Calculated properties

compound	symmetry	system	method	remark	result
CuPt	P2_13, cubic	-	r²SCAN+rVV10	-	density of states within about 0.2 eV of the Fermi energy 0.693 states/eV per atom
Co2Zr8N	C2/m, monoclinic	-	SevenNet-0 (machine-learned potential)	-	lowest q = 0 optical phonon frequency ν_opt (minus sign if imaginary) 47.66 cm-1
SbNO2F6	Cmmm, orthorhombic	at 2 GPa	HSE06+D3	doubtful: two programs disagree under rev-vdW-DF2	cell volume per atom 12.7 Å³ per atom
C8H32B6CrO2	P2_1/c, monoclinic	at 4.5 GPa	r2SCAN	not the ground state; doubtful: the run may have ended in a false, metastable or unconverged electronic or spin state	total magnetic moment per atom 0.04 μ_B/atom
ZrTi2C	P6_3/mmc, hexagonal	-	PBEsol	-	density of states within about 0.2 eV of the Fermi energy 0.692 states/eV per atom
SnSc2N	P6_3/mmc, hexagonal	-	SG4	-	density of states within about 0.2 eV of the Fermi energy 0.313 states/eV per atom
C5H12Cl2N4OZn	P-1, triclinic	-	HSE06+D3(BJ)	-	electron effective mass 3.09 m0
Nb3TaP4	Cm, monoclinic	-	WC	doubtful: it includes the strain energy of another functional's geometry	enthalpy of formation -1.08 eV atom⁻¹
Nb2ZrSe6	C2/m	-	rev-vdW-DF2	-	density of states within about 0.2 eV of the Fermi energy 0.566 states/eV per atom
ZrV3O8	Cm	-	PBEsol	-	cell volume per atom 12.0 Å³ per atom
Ba2GeO4	I4/mmm, tetragonal	-	LAK	doubtful: it includes the strain energy of another functional's geometry	enthalpy of formation -2.59 eV atom⁻¹
Mg4Ge3Se5Te2	R3m	-1% biaxial strain in the (0001) plane	LDA	-	calculated band-gap energy 0.54 eV